DFT results

We ran DFT (PBEsol) on the band of the bend of CH bonded to two C and Hf (mixed with the C-C stretch of CH bonded to two C and Hf; the 3rd highest in wavenumber of 5 such; 8 modes per cell) at the reacting site after the step O-Hf(C5H5)2Cl* + H2O → O-Hf(C5H5)2(OH)* + HCl (earlier: HfCp2Cl2 binds at O-H and loses Cl as HCl) on (101)-oriented alpha-cristobalite SiO$_{2}$ with 4.9 Q3 Si-OH surface sites per nm² (1.6 nm² cell) (remark: not checked against measurements; another conformer than in r2SCAN+rVV10; the product may have lower forms) and found that its out-of-plane IR intensity per cell is 44 km/mol.
We ran r2SCAN+rVV10 on the band of the bend of NH bonded to two Si (3 modes per cell) at the reacting site before the step N-H* + HfCl4 → N-HfCl3* + HCl on β-Si$_{3}$N$_{4}$(0001) with 6.0 NH$_{2}$/nm² and 6.0 NH/nm² (1.5 nm² cell) (remark: not checked against measurements) and found that its out-of-plane IR intensity per cell is 35 km/mol.
We ran harmonic transition-state theory on rev-vdW-DF2 on the reaction Co(CO)$_{3}$(NO)* → Co(CO)$_{2}$(NO)* + CO* on Al/Co-terminated CoAl(110) precovered with 3.3 C$_{2}$H$_{5}$ per nm² (0.91 nm² cell) (remark: this method missed its lab check on clean surfaces' barriers; the saddle has no imaginary mode on a rigid slab; may be too fast, as any rise to the separated fragments isn't counted; further bonds break past the saddle) and found that its lg(k$_{fwd}$/s⁻¹) at 200 °C is 10.8, its lg(k$_{fwd}$/s⁻¹) at 300 °C is 11.2, its lg(k$_{fwd}$/s⁻¹) at 400 °C is 11.4 and its log₁₀ of the reaction probability per gas-surface collision at 300 °C, without blocking by the layer is 0.0.
We ran HSE06+D3(BJ) on a W vacancy near the interface of amorphous HfO2 on monolayer WSe2 (3.2 Å into the monolayer WSe2 from interface 2, at a site bonded to 6 Se) (remark: one site in one model; the carrier is trapped on other atoms nearby; this method missed its lab check) and found that its isotropic part of the 183W hyperfine tensor at the atom with the largest spin, charge state -1 is -23.1 MHz.
We ran HSE06 hybrid DFT on the $\mathrm{P_{Ge}}$–$\mathrm{V_{Ge}}$ pair in zinc-blende Si$_{0.5}$Ge$_{0.5}$ (an ordered alloy, net spin 1 μB at charge 0 and 0 μB at charge -1) (remark: the same atoms are lower as another defect; it has rearranged away from the named sites) and found that its E(-1/0) - E$_{VBM}$ is 0.52 eV and its E$_{CBM}$ - E(-1/0) is 0.57 eV.
When Mg-doped polar orthorhombic Hf$_{0.5}$Zr$_{0.5}$O$_{2}$ (Pca2₁) with Mg on 6.25% of cation sites and charge-compensating vacancies on 3.12% of O sites ((111) film at +2% biaxial strain, one quasi-random Hf15Zr15Mg2O62 cell, uniform polarization reversal with the polar and spacer layers swapping roles) is calculated with DFT (PBEsol) (remark: not checked against measurements), the ferroelectric switching barrier is 37.5 meV per formula unit, the energy difference between the reversed and initial states at fixed dopant positions is 29.2 meV per formula unit and the ½ΔP on switching, c-axis component is 41.3 μC/cm².
We ran r2SCAN+rVV10 on the band of the antisymmetric Ge-H stretch of GeH2 bonded to Ge (one mode per cell) at the reacting site after the step Ge2H6(g) → Ge2H5* + H* (at neighbouring atoms of two dimers in one row (bare Si and bare Ge)) on bare Si(001)-2×1 (2.4 nm² cell) (remark: the product may have lower forms) and found that its average length of the stretching bonds is 1.526 Å and its axial component of the bond's Cartesian interatomic force constant is 16.4 eV/Å².
When a primary Sb recoil in GaSb (gallium antimonide) (F$\bar{4}$3m, no. 216) (bonded to 4 Ga, 144-atom cell at 0 K, kicked along [1 0.08 0.09], 55° from pointing at a bonded neighbour, on a line that passes 1.6 Å from the Ga atom 4.8 Å ahead, one trajectory after a recoil of 13.1 eV) is calculated with PBEsol on r2SCAN geometries (remark: not checked against measurements; the atoms were still rearranging at a trajectory's end), the total formation energy of the relaxed residual defects is 1.22 eV.